Crystal & Symmetry & Case & Theory & Surface energy σ [J m⁻²] \\
\hline
Na2PdCl4 & P4/ncc & (001) surface, ending in PdCl4 over 4 Na & r2SCAN meta-GGA & 0.17 \\
Ba$_{2}$SnF$_{8}$(110) surface & C2/m & top layer F, then Ba & r2SCAN meta-GGA & 0.46 \\